Computed values

Formula & Space group & Theory & Result \\
\hline
Lu$_8$FeGe$_3$O$_{20}$ & P1 & r2SCAN & maximum magnetic moment on an individual atom 2.87 μ_B; saturation magnetisation μ_0M_s 0.00 T; magnetic energy difference ΔE = E$_{other}$ − E$_{FM}$ (lowest-energy other order) -3 meV per magnetic atom \\
Cu2HgSnTe2Se2 & C2, monoclinic & r2SCAN+rVV10 & density 6.62 g/cm^3; signed distance to the hull of all other phases (positive above) 24 meV per atom; E$_{coh}$ 3.07 eV atom⁻¹ \\